DFT results

* indium selenide In3Se (space group R-3m): hybrid DFT (HSE06) formation energy from the elements -0.22 eV/atom
* CrFe6Ge6 (space group P6/mmm): DFT (r2SCAN) formation energy from the elements -0.03 eV/atom